{"compound": "unsupported (110) slab of rutile SnO2 (space group P42/mnm) containing 6 cation layers", "system": "2×1 cell, bare, 2 Al and 1 V_O per 43 Å² cell with Al substituted for Sn, dopants in the middle layers", "method": "r²SCAN+rVV10", "remark": "not checked against measurements", "average effective coordination number of Al": 4.9, "mean Al bond distance [Å]": 1.876, "average atoms-in-molecules (AIM) charge on aluminum [e]": 2.51, "Al–Al NN distance [Å]": 2.75, "distance from the O vacancy to the nearest Al atom [Å]": 2.37, "average change in host bond vectors far from the dopant sites [Å]": 0.03}